Computed values

| crystal | space group | system | functional | remark | result |
|---|---|---|---|---|---|
| wurtzite GaN | P63mc | Fe on Ga's site next to P on N's site, charge -1, Cs symmetry, local vibrational mode: the highest of 3, mainly a stretch of Ga-P, in a phonon gap | r²SCAN | - | fraction of the mode's kinetic energy localized on the defect's P atom 0.72; fraction of the mode's kinetic energy on a Ga atom 2.20 Å from the defect's P atom 0.19; fraction of the mode's kinetic energy on a Fe atom 2.21 Å from the defect's P atom 0.03; angle between the c axis and the displacement of the defect P atom 64 degrees |
| I/Si(111), coverage 5.2 I nm⁻², adsorbed on the clean 2×2 adatom/rest-atom reconstruction | - | 1.53 nm² supercell | r²SCAN+rVV10 | a rebuilt layer, which a real surface needn't reach; this method missed its lab check on level shifts | valence band maximum of the slab's upper half relative to vacuum -5.40 eV; conduction band edge of the slab's upper half on the absolute (vacuum) scale -4.21 eV |
| clean titanium (0001) surface | - | ordered monolayer of the thiol C10H5F17S (R-SH → RS* + ½ H2, R = 1H,1H,2H,2H-perfluorodecyl), molecules packed at 3.37 per nm², 1 to a cell | r²SCAN+rVV10 on rev-vdW-DF2 geometries | not checked against measurements; r2SCAN+rVV10's magnetism here may be an artefact | Φ_bare 4.62 eV |
| a single Ru adatom at an A step (with a square microfacet) of Os(0001) | - | - | transition-state theory on r²SCAN+rVV10 | this method missed its lab check on barriers; the prefactor is assumed, and may be tenfold off | per-path rate constant for interlayer exchange down the step at 25 °C 6e-07 s⁻¹; per-path rate constant for interlayer exchange down the step at 100 °C 0.0036 s⁻¹; per-path rate constant for interlayer exchange down the step at 250 °C 74 s⁻¹; per-path rate constant for interlayer exchange down the step at 400 °C 18000 s⁻¹ |